Computed values

revPBE gives the (11-20) surface of Ga2AsBi [R3m] (10.5 Å film) a VBM depth below vacuum of 4.08 eV.
PBE gives the (0 1 0) face of TaLaO4 [Cmc2_1, #36] (22.5-Å-thick slab) a VBM depth below vacuum of 6.10 eV.
rev-vdW-DF2 gives an isolated sheet of Sn2ZrS6 [C2/m, #12] (1-layer slab) a VBM depth below vacuum of 6.77 eV.
PBEsol gives the (110) surface of MgO [Fm-3m] (19.3 Å film) a VBM depth below vacuum of 4.68 eV. Measurements on MgO (Fm-3m) find an ionisation energy of 6.7 eV (MIES).
PBE+D3(BJ) gives an isolated sheet of BiSbTe3 a VBM depth below vacuum of 5.21 eV.
vdW-DF-cx predicts that the (11-20) face of Cd2SrPSb [P3m1, #156] (6.8-Å-thick slab) has a VBM depth below vacuum of 3.95 eV.
HSE06@PBE gives an isolated sheet of 14H-CdI2 (N = 3 layers) a VBM depth below vacuum of 6.81 eV.
PW91 predicts that the (11-20) face of α-GeTe (4.2-Å-thick slab) has a VBM depth below vacuum of 4.69 eV.
RPBE gives the (010) surface of InGaN2 [Cm] (5.0 Å film) a VBM depth below vacuum of 5.17 eV.
HSE06@PBE gives the (0 0 1) face of wolframite TaInO4 (7.8-Å-thick slab) a VBM depth below vacuum of 7.84 eV.
PBE0@PBE predicts that the (1 0 0) face of PbFCl-type BaFCl (10.9-Å-thick slab) has a VBM depth below vacuum of 7.43 eV.
r2SCAN+D3(BJ) predicts that a sheet of BiSbSeTe2 [R3m] (2 layers) (remark: doubtful) has a VBM depth below vacuum of 4.64 eV.